Calculated properties

PtTiNb$_2$S$_8$ (space group No. 156), W substituting for Nb (site 2 of 2), 1 in 8 / rev-vdW-DF2 (remark: doubtful: it includes the strain energy of another functional's geometry) / energy of substitution: 1.6 eV
SnB2TiO6 (space group R-3), Ta substituting for Ti, 1 in 4 / PBEsol / energy of substitution: 1.6 eV
LaScCu4 (space group Cmmm), Co substituting for Cu, 1 in 16 / optB88-vdW (remark: doubtful: it includes the strain energy of another functional's geometry) / energy of substitution: 0.2 eV
ordered Hf$_{0.5}$Ti$_{1.5}$Al (space group No. 164), Nb substituting for Hf, 1 in 6 / N12 (remark: doubtful: it includes the strain energy of another functional's geometry) / energy of substitution: 0.1 eV
Sc5Sn3 (space group P63/mcm), Ga substituting for Sn, 1 in 12 / PBEsol / energy of substitution: 0.5 eV
Heusler MnCo$_2$Si (space group No. 225), Pd substituting for Co, 1 in 16 / MACE-MPA-0 (machine-learned potential) / energy of substitution: 0.8 eV
β-Sr2SiO4 (space group P21/c), Nb substituting for Si, 1 in 4 / AM05 (remark: doubtful: it includes the strain energy of another functional's geometry) / energy of substitution: 3.5 eV
Sr$_2$Rh$_4$Sn$_3$Sb (space group No. 21), Al substituting for Sn (5-fold site), 1 in 9 / PBEsol / energy of substitution: 0.0 eV
MoIrSi (space group No. 62), Ga substituting for Si, 1 in 8 / r2SCAN / energy of substitution: 1.3 eV
La$_2$CoZnBi (space group No. 123), Au substituting for Zn, 1 in 6 / r2SCAN (remark: doubtful: it includes the strain energy of another functional's geometry) / energy of substitution: 0.1 eV
W$_6$IrAl (space group No. 200), Sn substituting for Al, 1 in 4 / LDA (remark: doubtful: it includes the strain energy of another functional's geometry) / energy of substitution: 1.6 eV
MnFe$_5$Co$_6$ (space group No. 12), Ni substituting for Co (next to 6 Fe and 2 Mn), 1 in 12 / PET-OMat-S (machine-learned potential) / energy of substitution: 0.2 eV
ZrPtSe$_2$Te$_2$ (space group No. 156), Sb substituting for Se (next to 3 Zr), 1 in 8 / mBEEF (remark: doubtful: it includes the strain energy of another functional's geometry) / energy of substitution: 2.0 eV
Cr$_2$AgS$_4$ (space group No. 141), Hg substituting for Ag, 1 in 4 / rMS-RPBEl (remark: doubtful: it includes the strain energy of another functional's geometry) / energy of substitution: -0.4 eV
Bi$_2$Sb$_4$STe$_8$ (space group No. 1), In substituting for Bi (next to 2 S and 4 Te), 1 in 4 / OFR2 (remark: doubtful: it includes the strain energy of another functional's geometry) / energy of substitution: -0.2 eV
Mg4LaY (space group F-43m), Hf substituting for Y, 1 in 8 / HSE06 / energy of substitution: 1.7 eV
beta-MoB2 (space group R-3m), Mn substituting for Mo, 1 in 8 / r2SCAN (remark: doubtful: a missing or small moment may come from starting with too little spin, or none) / energy of substitution: 1.2 eV
La$_2$Ir$_2$Pt$_2$P$_3$ (space group No. 119), As substituting for P (5-fold site), 1 in 12 / r2SCAN+SOC (remark: doubtful: it includes the strain energy of another functional's geometry) / energy of substitution: 0.6 eV
Hf$_5$Ti$_2$C$_7$ (space group No. 2), Na substituting for Hf (site 3 of 3), 1 in 10 / r2SCAN+D3(BJ) / energy of substitution: 7.2 eV
ZrPS (space group C2/m), Se substituting for S, 1 in 10 / rMS-RPBEl (remark: doubtful: it includes the strain energy of another functional's geometry) / energy of substitution: 0.5 eV
In$_2$Ga$_5$P$_7$ (space group No. 8), Hf substituting for In (site 2 of 2), 1 in 4 / SevenNet-l3i5 (machine-learned potential) / energy of substitution: -0.6 eV
InGa$_5$As$_4$Sb$_2$ (space group No. 25), Ge substituting for Ga (site 3 of 5), 1 in 10 / HSE06 / energy of substitution: 1.4 eV
Ag$_4$BiSb (space group No. 216), Sn substituting for Bi, 1 in 4 / r2SCAN (remark: doubtful) / energy of substitution: -0.1 eV
Fe$_6$B$_2$Si (space group No. 71), Co substituting for Fe (10-fold site), 1 in 24 / SOGGA (remark: doubtful: it includes the strain energy of another functional's geometry) / energy of substitution: -0.1 eV
Ti$_2$Rh (space group No. 139), Ta substituting for Rh, 1 in 9 / optPBE-vdW / energy of substitution: 2.5 eV
CaYPt2 (space group Fm-3m), Ir substituting for Pt, 1 in 16 / r2SCAN / energy of substitution: 1.2 eV
Sr2Ir2InSi (space group P4mm), Hf substituting for Sr (9-fold site), 1 in 8 / r2SCAN / energy of substitution: 0.6 eV
TlCu$_2$InCl$_6$ (space group No. 148), Ti substituting for In, 1 in 4 / HSE06 (remark: doubtful: it includes the strain energy of another functional's geometry) / energy of substitution: -2.5 eV
Au$_2$Cu$_{13}$ (space group No. 2), Ag substituting for Au, 1 in 4 / HSE06 / energy of substitution: 0.5 eV
HfPtS2Se2 (space group P-3m1), Br substituting for Se, 1 in 8 / r2SCAN (remark: doubtful: it includes the strain energy of another functional's geometry) / energy of substitution: 0.8 eV
Sb2Se3, Te substituting for Se (site 1 of 2) in a sheet, 1 in 18 / r2SCAN (remark: doubtful: it includes the strain energy of another functional's geometry) / energy of substitution: 0.4 eV
Ti$_2$Si$_3$ (space group No. 69), As substituting for Si (site 1 of 2), 1 in 18 / r2SCAN+SOC / energy of substitution: 0.0 eV